DFT results

HSE run on wurtzite GaN (space group P63mc), Mn on Ga's site, charge +1, spin 3/2, about Cs symmetry, nucleus: Ga with 4 N at 1.93 to 2.02 Å, 3.18 Å from the atom with the most spin finished: ⁶⁹Ga quadrupolar coupling constant C_Q = 22.6 MHz, η = 0.05, spin density integrated over the atom's Voronoi cell = 0.005 electrons, spin-up minus spin-down s occupation in the atom's PAW sphere = 0.003 electrons, spin-up minus spin-down p occupation in the atom's PAW sphere = 0.004 electrons, d-orbital spin population in the atom's PAW sphere = -0.001 electrons
HSE run on hexagonal La₂O₃, germanium substitutional on lanthanum, μ_tot(q = +1) = 0 μB, μ_tot(q = 0) = 1 μB (remark: one charge is never the lowest (negative U); from an extrapolated curve; such barriers missed their lab check, and real ones can be far lower) finished: classical electron capture barrier at charge +1 from the configuration coordinate diagram = 0.03 eV, Marcus barrier height for electron trapping at the defect with charge +1 = 0.05 eV
GGA-PBEsol run on AlN in the flat-layer P6_3/mmc-type hexagonal structure (planarity imposed), with Zn on 16.7% and Zr on 16.7% of cation sites, on a wurtzite-phase (0001) template at -3% epitaxial strain, single quasirandom Al₃₂Zn₈Zr₈N₄₈ supercell (remark: not checked against measurements) finished: ΔE vs. wurtzite film = 473.0 meV per formula unit
ωB97M-V/SMD//B3LYP-D4 run on the aqueous cleavage of the Sn-O bond of Sn(OH)3-OGa(OH)2(H2O) (a cluster model of an oxide of In, Ga, Zn or Sn, such as IGZO or ITO) by acid hydrolysis with H3O⁺, 3 further explicit waters, etchant at 1 mol/L, hydrolysis (remark: this method missed its lab check; includes the metal's uptake of water; the metal may hold too few waters; forms with a further bridge, which can be much lower, were left out) finished: Gibbs free energy of association of the separated reactants into the reactant complex at 25 °C = -78.0 kJ/mol, free energy change from the separate reactants to the Sn-O bond-breaking transition state at 25 °C = -26.7 kJ/mol
r2SCAN+rVV10 run on non-crystalline Hf₂Si₂O₅N₂, reaction Si-O + HBr → Si-Br + H-O of one molecule with one Si-O bond, at one 1.6 Å bond picked for a low transition state and for a low product, with the attacked Si bonded to 3 O and 1 N, and the leaving O to 1 Si and 1 Hf at an angle of 137° to the bond (remark: this method missed its lab check on reaction energies; a learned potential made the glass; other bonds change too; the search is unsure in glasses with a metal; the attacked bond doesn't fully break) finished: ΔG of reaction at 25 °C, 1 bar per gas = 0.60 eV, ΔG of reaction at 400 °C, 1 bar per gas = 1.19 eV, ΔG of reaction at 900 °C, 1 bar per gas = 1.94 eV
r²SCAN run on Ta (space group Im-3m), Sn on Ta's site (remark: the same calculation in PBEsol missed its lab check) finished: relaxation volume = 3.0 Å³, biaxial strain coefficient of the formation energy, (110) plane, tensile strain positive = -36 meV/%, strain derivative of the defect formation energy under uniaxial tension along [100] = -9 meV/%
r2SCAN-D4/SMD//B3LYP-D4 run on Si–O bond cleavage in Si(OH)₃-OGe(OH)₃ (a cluster model of SiGe oxide) by aqueous H₂PO₄⁻, 3 additional explicit water molecules, 1 M etchant, associative mechanism (remark: this method missed its lab check) finished: Gibbs free energy of association of the separated reactants into the reactant complex at 25 °C = -18.9 kJ/mol, ΔG_TS1 relative to the sum of the isolated reactants (Si–O bond making, T = 25 °C) = 19.4 kJ/mol, ΔG(separated reactants → intermediate adduct) at 25 °C = 10.9 kJ/mol, ΔG(separated reactants → TS2) for Si–O bond cleavage with 2 transfers of H at 25 °C = 38.1 kJ/mol, Gibbs free energy of the product complex relative to the separated reactants at 25 °C = -11.5 kJ/mol
rev-vdW-DF2 run on Ir(111) with 0.25 ML of O in fcc hollows, (2×2), band of the wag of CH2 bonded to two C (2 modes per cell) at the reacting site after the step Ru(EtCp)2 → C14H17Ru* + H* (Ru(EtCp)2 dissociates at a C-H bond of an ethyl's CH3), computational cell 1.0 nm² in area (remark: such values missed their lab check in r2SCAN+rVV10; the product may have lower forms) finished: intensity-weighted ⟨ν̃_harm⟩ = 1274 cm^-1